At the r2SCAN with half a core hole level, an O atom (neighbours Zn at 1.96 Å (which has 4 O), Zn at 2.01 Å (4 O), Zn at 2.06 Å (4 O), Zn at 2.08 Å (5 O)) in amorphous In-Zn mixed oxide with a molar In-to-Zn ratio of 1:5 (defect-free quenched configuration #3, spectral broadening 1 eV, measured ZnO peak used as the energy calibration standard) (remark: not checked against measurements; a learned potential made the glass) shows a maximum cross-section σ_max of the 1st of 3 O K-edge absorption peaks of 1.33 Mb, a peak absorption cross section at the oxygen K edge (2nd peak out of 3) of 0.97 Mb and an O K-edge NEXAFS cross section at the 3rd of 3 maxima of 0.60 Mb.

According to r2SCAN with half a core hole, an O atom (neighbours Ga at 1.83 Å (which has 5 O), In at 2.08 Å (6 O), In at 2.12 Å (5 O)) in amorphous InGaZnO4 (cooled at 3 K/ps) (defect-free, quenched sample 5, 1 eV broadening, energy scale calibrated to ZnO's measured peak) (remark: not checked against measurements; a learned potential made the glass) has a maximum cross-section σ_max of the 1st of 3 O K-edge absorption peaks of 0.90 Mb, a peak absorption cross section at the oxygen K edge (2nd peak out of 3) of 0.95 Mb and an O K-edge NEXAFS cross section at the 3rd of 3 maxima of 1.10 Mb.

According to LAK with a full core hole on r2SCAN geometries, an O atom (neighbours Ga at 1.86 Å (which has 5 O), In at 2.02 Å (4 O), In at 2.20 Å (6 O)) in amorphous In-Ga mixed oxide with a molar In-to-Ga ratio of 3:1 (defect-free quenched configuration #7, spectral broadening 1 eV, measured ZnO peak used as the energy calibration standard) (remark: not checked against measurements; a learned potential made the glass) has a maximum cross-section σ_max of the 1st of 4 O K-edge absorption peaks of 0.72 Mb, a peak absorption cross section at the oxygen K edge (2nd peak out of 4) of 0.71 Mb, an O K-edge NEXAFS cross section at the 3rd of 4 maxima of 0.66 Mb and an O K-edge absorption cross section at the 4th of 4 peaks of 0.78 Mb.

According to r2SCAN with a full core hole, an O atom (of a hydroxyl; neighbours In at 2.25 Å (which has 6 O), In at 2.29 Å (6 O), In at 2.30 Å (6 O); H at 0.983 Å; 0.98 Å from the defect) at interstitial H (charge +1; as a hydroxyl; nearest metals Zn at 2.4 Å, In at 2.5 Å, In at 2.6 Å, In at 2.7 Å and Zn at 2.8 Å) in amorphous In-Zn mixed oxide with a molar In-to-Zn ratio of 2:1 (1 eV broadening, energies calibrated against the measured ZnO peak) (remark: not checked against measurements; a learned potential made the glass) has a maximum cross-section σ_max of the 1st of 3 O K-edge absorption peaks of 1.39 Mb, a peak absorption cross section at the oxygen K edge (2nd peak out of 3) of 1.16 Mb and an O K-edge NEXAFS cross section at the 3rd of 3 maxima of 0.36 Mb.

At the LAK with a full core hole on r2SCAN geometries level, an O atom (neighbours Ga at 1.83 Å (which has 4 O), Ga at 1.92 Å (5 O), Ga at 1.94 Å (5 O)) in amorphous mixed oxide of indium, gallium and zinc in the atomic proportions 1:4:1 (defect-free quenched configuration #3, spectral broadening 1 eV, measured ZnO peak used as the energy calibration standard) (remark: not checked against measurements; a learned potential made the glass) shows a maximum cross-section σ_max of the 1st of 4 O K-edge absorption peaks of 1.26 Mb, a peak absorption cross section at the oxygen K edge (2nd peak out of 4) of 0.73 Mb, an O K-edge NEXAFS cross section at the 3rd of 4 maxima of 0.55 Mb and an O K-edge absorption cross section at the 4th of 4 peaks of 0.52 Mb.

According to LAK with a full core hole on r2SCAN geometries, an O atom (neighbours Ga at 1.81 Å (which has 4 O), Ga at 1.84 Å (4 O), Ga at 2.04 Å (3 O); 2.94 Å from the defect) at an O vacancy (charge 0; the missing O was bonded to 4 Ga; nearest metals Ga at 1.5 Å, Ga at 2.0 Å, Ga at 2.3 Å, Ga at 2.4 Å and Ga at 3.3 Å) in amorphous In-Ga mixed oxide with a molar In-to-Ga ratio of 1:5 (1 eV broadening, energies calibrated against the measured ZnO peak) (remark: not checked against measurements; a learned potential made the glass) has a maximum cross-section σ_max of the 1st of 2 O K-edge absorption peaks of 1.12 Mb and a peak absorption cross section at the oxygen K edge (2nd peak out of 2) of 0.42 Mb.

According to r2SCAN with a full core hole, an O atom (neighbours Ga at 1.87 Å (which has 4 O), Ga at 1.97 Å (5 O), Ga at 1.99 Å (5 O)) in amorphous Ga2O3 (defect-free, quenched sample 1, 1 eV broadening, energy scale calibrated to ZnO's measured peak) (remark: not checked against measurements; a learned potential made the glass) has a maximum cross-section σ_max of the 1st of 3 O K-edge absorption peaks of 1.11 Mb, a peak absorption cross section at the oxygen K edge (2nd peak out of 3) of 0.65 Mb and an O K-edge NEXAFS cross section at the 3rd of 3 maxima of 0.80 Mb.

At the r2SCAN with a full core hole level, an O atom (of a hydroxyl; neighbours Zn at 1.99 Å (which has 4 O), Zn at 2.09 Å (4 O), Zn at 2.10 Å (4 O); H at 0.968 Å; 0.97 Å from the defect) at interstitial H (charge +1; as a hydroxyl; nearest metals Zn at 2.4 Å, Zn at 2.6 Å, Zn at 2.6 Å, Zn at 3.0 Å and Ga at 3.0 Å) in amorphous Ga-Zn mixed oxide with a molar Ga-to-Zn ratio of 1:5 (1 eV broadening, energies calibrated against the measured ZnO peak) (remark: not checked against measurements; a learned potential made the glass) shows an O K-edge XAS cross section at the maximum of the sole peak of 1.30 Mb.

According to LAK with a full core hole on r2SCAN geometries, an O atom (neighbours Ga at 1.78 Å (which has 4 O), Ga at 1.79 Å (4 O)) in amorphous Ga-Zn oxide (Ga:Zn = 2:1) (defect-free, quenched sample 4, 1 eV broadening, energy scale calibrated to ZnO's measured peak) (remark: not checked against measurements; a learned potential made the glass) has a maximum cross-section σ_max of the 1st of 4 O K-edge absorption peaks of 0.94 Mb, a peak absorption cross section at the oxygen K edge (2nd peak out of 4) of 0.92 Mb, an O K-edge NEXAFS cross section at the 3rd of 4 maxima of 0.42 Mb and an O K-edge absorption cross section at the 4th of 4 peaks of 0.44 Mb.

According to r2SCAN with a full core hole, an O atom (of a hydroxyl; neighbours Ga at 1.96 Å (which has 5 O), In at 2.26 Å (6 O), In at 2.26 Å (6 O); H at 1.004 Å; 1.0 Å from the defect) at interstitial H (charge +1; as a hydroxyl; nearest metals Ga at 2.5 Å, Ga at 2.5 Å, Zn at 2.6 Å, In at 2.7 Å and In at 2.7 Å) in amorphous In-Ga-Zn oxide (In:Ga:Zn = 2:1:2) (1 eV broadening, energy scale calibrated to ZnO's measured peak) (remark: not checked against measurements; a learned potential made the glass; includes a lasting rearrangement of the glass) has a maximum cross-section σ_max of the 1st of 2 O K-edge absorption peaks of 0.85 Mb and a peak absorption cross section at the oxygen K edge (2nd peak out of 2) of 1.59 Mb.

According to LAK with a full core hole on r2SCAN geometries, an O atom (neighbours Ga at 1.88 Å (which has 4 O), Zn at 2.00 Å (4 O), Zn at 2.04 Å (4 O), Zn at 2.10 Å (4 O)) in amorphous mixed oxide of indium, gallium and zinc in the atomic proportions 1:3:6 (defect-free quenched configuration #7, spectral broadening 1 eV, measured ZnO peak used as the energy calibration standard) (remark: not checked against measurements; a learned potential made the glass) has an O K-edge XAS cross section at the maximum of the sole peak of 1.21 Mb.

According to r2SCAN with a full core hole, an O atom (neighbours Ga at 1.84 Å (which has 4 O), Ga at 1.88 Å (4 O), Zn at 1.95 Å (4 O)) in amorphous Ga-Zn mixed oxide with a molar Ga-to-Zn ratio of 1:2 (defect-free quenched configuration #4, spectral broadening 1 eV, measured ZnO peak used as the energy calibration standard) (remark: not checked against measurements; a learned potential made the glass) has an O K-edge XAS cross section at the maximum of the sole peak of 1.26 Mb.

According to LAK with a full core hole on r2SCAN geometries, an O atom (of a hydroxyl; neighbours Ga at 1.88 Å (which has 4 O), Zn at 2.07 Å (5 O); H at 0.969 Å; 0.97 Å from the defect) at interstitial H (charge +1; as a hydroxyl; nearest metals Ga at 2.4 Å, Zn at 2.5 Å, Ga at 2.8 Å, Zn at 2.9 Å and Ga at 3.1 Å) in amorphous In-Ga-Zn oxide (In:Ga:Zn = 3:2:1) (1 eV broadening, energy scale calibrated to ZnO's measured peak) (remark: not checked against measurements; a learned potential made the glass) has an O K-edge XAS cross section at the maximum of the sole peak of 1.58 Mb.

According to r2SCAN with half a core hole, an O atom (neighbours Ga at 1.84 Å (which has 4 O), Zn at 2.00 Å (4 O), In at 2.14 Å (6 O), In at 2.36 Å (6 O)) in amorphous mixed oxide of indium, gallium and zinc in the atomic proportions 2:1:3 (defect-free quenched configuration #5, spectral broadening 1 eV, measured ZnO peak used as the energy calibration standard) (remark: not checked against measurements; a learned potential made the glass) has a maximum cross-section σ_max of the 1st of 3 O K-edge absorption peaks of 1.03 Mb, a peak absorption cross section at the oxygen K edge (2nd peak out of 3) of 0.94 Mb and an O K-edge NEXAFS cross section at the 3rd of 3 maxima of 0.87 Mb.

At the LAK with a full core hole on r2SCAN geometries level, an O atom (neighbours Ga at 1.85 Å (which has 4 O), Ga at 1.90 Å (4 O), Ga at 1.94 Å (3 O); 2.88 Å from the defect) at an O vacancy (charge 0; the missing O was bonded to 2 Ga and 1 Zn; nearest metals Ga at 1.6 Å, Ga at 1.7 Å, Zn at 2.6 Å, Ga at 3.0 Å and Ga at 3.3 Å) in amorphous Ga-Zn mixed oxide with a molar Ga-to-Zn ratio of 5:1 (1 eV broadening, energies calibrated against the measured ZnO peak) (remark: not checked against measurements; a learned potential made the glass) shows an O K-edge XAS cross section at the maximum of the sole peak of 1.60 Mb.

According to r2SCAN with half a core hole, an O atom (neighbours In at 2.13 Å (which has 6 O), In at 2.14 Å (5 O), In at 2.16 Å (6 O)) in amorphous In-Ga mixed oxide with a molar In-to-Ga ratio of 1:1 (defect-free quenched configuration #5, spectral broadening 1 eV, measured ZnO peak used as the energy calibration standard) (remark: not checked against measurements; a learned potential made the glass) has a maximum cross-section σ_max of the 1st of 3 O K-edge absorption peaks of 1.32 Mb, a peak absorption cross section at the oxygen K edge (2nd peak out of 3) of 0.99 Mb and an O K-edge NEXAFS cross section at the 3rd of 3 maxima of 0.97 Mb.